{"formula": "Al3Ga2", "sg": "R-3m", "case": "neutral native Al interstitial (Al_i), 65-atom cell, Al-rich growth conditions", "xc": "r²SCAN", "remark": "doubtful: a label or description may not fit the structure that was computed", "formation enthalpy [eV]": 1.6}